Simulation summary

Compound, Space group, System, Method, Remark, Result
monoclinic TaVO₄ (tantalum vanadium oxide), "C2/m, No. 12", "(110) facet, outermost layer O, subsurface O and V, from the bulk band edges", HSE06, -, E_vac − E_VBM 6.29 eV
Cu3Si, Pmmn, "(010) surface, ending in half a plane of Cu over CuSi", r2SCAN, -, average surface stress (fxx + fyy)/2 (positive in tension) 1.0 N/m
HfTi3N4, Cmmm, "(010) surface, ending in Ti2N2 over HfTiN2 and, on the other side, ending in HfTiN2 over Ti2N2", r2SCAN, -, average surface energy of the two slab faces 1.53 J/m2; isotropic part of the mean tensile surface stress 3.8 N/m
Bi₄Sb₄Te₉, "R3̄m, No. 166", random mixed crystal, r²SCAN+rVV10, -, mixing enthalpy 1.2 meV atom⁻¹; interaction parameter of mixing Ω_mix 0.010 eV per shared site; ρ_calc 7.14 g cm⁻³; excess volume over the linear Vegard interpolation between end members 0.2 %
α-CsCl, -, "(110) facet, outermost layer CsCl, subsurface CsCl", r²SCAN+rVV10, -, outward shift δz of outer Cs atoms with respect to mid-slab -0.02 Å; outward shift δz of outer Cl atoms with respect to mid-slab -0.03 Å
tetragonal AgCd₂InSe₄ (silver cadmium indium selenide), "I4̄2m, No. 121", cadmium vacancy, r²SCAN+rVV10 with HSE06 band edges, further charges may be stable, no. of unpaired electrons for defect charge -1 1; no. of unpaired electrons for defect charge -2 0.00
rhombohedral Li₂ScIO₆, "R3, No. 146", interstitial hydrogen atom, r²SCAN with HSE06 band edges, -, zero-phonon energy for hole capture at a centre of charge -1 3.18 eV; relaxation energy for hole capture in charge state -1 1.04 eV; emission maximum assuming radiative hole capture by a center of charge -1 2.14 eV; luminescence band width at room temperature for capture of a hole by the defect with charge -1 0.70 eV
bixbyite In₂O₃, -, zinc–titanium defect pair (Zn_In–Ti_In), HSE06, the host may rearrange around Ti_In–Zn_In(+2); the host may rearrange around Zn_In(+1), complex binding energy (energy cost of separating the pair) for (Ti_In-Zn_In)²⁺ formed from Ti_In⁺ + Zn_In⁺ -0.10 eV
monoclinic GaNbO₄ (gallium niobium oxide), "C2/m, No. 12", "(001) facet, outermost layer 2 O, subsurface Ga, from the bulk band edges", HSE06, -, electron affinity 3.10 eV
A-type La₂O₃, -, silicon–silicon defect pair (Si_La–Si_La), HSE06, the host may rearrange around Si_La–Si_La(-2), complex binding energy (energy cost of separating the pair) for (Si_La-Si_La)²⁻ formed from Si_La⁻ + Si_La⁻ 0.88 eV
alpha-GaPO₄, "P3₁21, No. 152", zinc on the gallium site, r²SCAN with HSE06 band edges, further charges may be stable, zero-phonon line (ZPL) for electron capture at q = 0 4.41 eV; relaxation energy for electron capture in charge state 0 1.43 eV; mean phonon energy of the q → q − 1 electron-capture transition with q = 0 85 meV; lower bound on the Huang–Rhys factor S for electron capture in charge state 0 16.8; classical barrier for electron capture by multiphonon emission at a center of charge 0 1.55 eV; vertical emission energy for radiative electron capture by the 0 state 2.98 eV
epsilon-GaSe, -, "selenium vacancy, site 2g at 0 0 0.35", DD-RSH-CAM, -, acceptor ionization energy (0/−) 1.44 eV; (0/−) defect level below the bottom of the conduction band 0.76 eV; (−/2−) defect level above the top of the valence band 1.88 eV; (−/2−) defect level below the bottom of the conduction band 0.32 eV
monoclinic InGaZnO₄ (indium gallium zinc oxide), "P2/m, No. 10", "fluorine–hafnium defect pair (Fᵢ–Hf_In), an ordered alloy", PBE0, the host may rearrange around Hf_In–F_i(+1); Hf_In–F_i can rearrange into a lower defect; F_i can rearrange into a lower defect, complex binding energy (energy cost of separating the pair) for (Hf_In-Fᵢ)⁺ formed from Hf_In⁺ + Fᵢ⁰ 0.19 eV
monoclinic HfO2, P21/c, Sr on Hf's site next to Zr on Hf's site, r2SCAN, -, complex binding energy (energy cost of separating the pair) for (Sr_Hf-Zr_Hf)⁻ formed from Sr_Hf⁻ + Zr_Hf⁰ 0.04 eV; complex binding energy (energy cost of separating the pair) for (Sr_Hf-Zr_Hf)²⁻ formed from Sr_Hf²⁻ + Zr_Hf⁰ 0.04 eV
SrSi6, Cmcm, "(001) surface, ending in half a plane of Sr over Si", r2SCAN, -, average surface stress (fxx + fyy)/2 (positive in tension) 3.1 N/m
chalcopyrite ZnGeAs₂, -, thulium on the zinc site, HSE06, further charges may be stable; 4f levels left out, (+/0) defect level above the top of the valence band 1.03 eV; donor ionization energy (+/0) 0.00 eV